Calculated properties

When the (110) surface plane of K$_{2}$YO$_{6}$I (space group No. 225) (5.8 Å slab) is calculated with GGA-PBEsol, the γ$_{surf}$ is 1.10 J m-2.